Calculated properties

Compound & Space group & Case & Method & Remark & Result \\
\hline
ReSTe & P63mc & - & PBE+D3(BJ) & without LO-TO splitting & highest optical phonon frequency at Γ 379 1/cm \\
BiNbTe4 & Imma & +1% (010) biaxial strain & r²SCAN & - & unit-cell edge length a 7.745 Å; lattice parameter b 8.793 Å; cell length c 12.31 Å; theoretical density 6.433 g/cc; mean distance to the closest neighbouring atom 2.865 Å; smallest first-neighbour distance of tellurium 2.810 Å \\
TiMo & C2/m & - & WC & - & volume per atom 15.9 Å³/atom \\
YAlSe3 & R-3c & - & PET-OMat-S+D3(BJ) (machine-learned potential) & - & enthalpy of formation -1.22 eV per atom \\